DFT results

Compound	Space group	System	experimental value	Theory	Result
GaInZn<sub>2</sub>O<sub>5</sub>	P6<sub>3</sub>/mmc	-	-	r2SCAN	ρ 6.22 g/cm^3; E<sub>hull</sub> (compound itself excluded from the hull) 16 meV/atom; cohesive energy per atom 4.31 eV per atom
ZrCu<sub>4</sub>Se<sub>4</sub>	P-43m	-	-	r2SCAN	ρ 5.87 g/cm^3; E<sub>hull</sub> (compound itself excluded from the hull) 57 meV/atom; cohesive energy per atom 4.07 eV per atom
Co<sub>16</sub>Hf<sub>6</sub>Si<sub>7</sub>	Fm-3m	-	-	r2SCAN	ρ 10.17 g/cm^3; E<sub>hull</sub> (compound itself excluded from the hull) -64 meV/atom; cohesive energy per atom 5.66 eV per atom; DOS at E<sub>F</sub> 0.39 per eV per atom
Sc<sub>4</sub>GeS<sub>2</sub>	Cmcm	-	-	r2SCAN	ρ 3.87 g/cm^3; E<sub>hull</sub> (compound itself excluded from the hull) 27 meV/atom; cohesive energy per atom 5.24 eV per atom; DOS at E<sub>F</sub> 0.65 per eV per atom
Sr<sub>2</sub>Na<sub>4</sub>SiP<sub>4</sub>	Cc	-	-	r2SCAN	ρ 2.58 g/cm^3; E<sub>hull</sub> (compound itself excluded from the hull) -12 meV/atom; cohesive energy per atom 3.20 eV per atom
Sr<sub>2</sub>GeS<sub>4</sub>	P2<sub>1</sub>/m	-	density 3.51 g/cm³ (monoclinic)	r2SCAN	ρ 3.52 g/cm^3; E<sub>hull</sub> (compound itself excluded from the hull) -43 meV/atom; cohesive energy per atom 4.39 eV per atom
Sr3Fe2O7	Cmcm	-	-	r2SCAN	ρ 5.48 g/cm^3; E<sub>hull</sub> (compound itself excluded from the hull) 0 meV/atom; cohesive energy per atom 5.31 eV per atom; DOS at E<sub>F</sub> 0.08 per eV per atom
SnCu<sub>2</sub>SeS<sub>2</sub>	Cmc2<sub>1</sub>	-	-	r2SCAN	ρ 5.12 g/cm^3; E<sub>hull</sub> (compound itself excluded from the hull) 31 meV/atom; cohesive energy per atom 3.62 eV per atom; DOS at E<sub>F</sub> 0.00 per eV per atom
Ge4Te3S	Pc	-	-	r2SCAN+rVV10	ρ 5.62 g/cm^3; E<sub>hull</sub> (compound itself excluded from the hull) 65 meV/atom; cohesive energy per atom 3.42 eV per atom
MgKBO<sub>3</sub>	P2<sub>1</sub>3	-	density 2.543 g/cm³ (powder, X-ray density, X-ray diffraction)	r2SCAN	ρ 2.57 g/cm^3; E<sub>hull</sub> (compound itself excluded from the hull) 1 meV/atom; cohesive energy per atom 5.51 eV per atom
CaZr2O5	C2/c	no spin	-	r2SCAN	ρ 4.83 g/cm^3; cohesive energy per atom 7.00 eV per atom
AlRh<sub>3</sub>Mn<sub>2</sub>	Cmmm	-	-	r2SCAN	ρ 8.98 g/cm^3; E<sub>hull</sub> (compound itself excluded from the hull) -2 meV/atom; cohesive energy per atom 5.09 eV per atom; DOS at E<sub>F</sub> 0.39 per eV per atom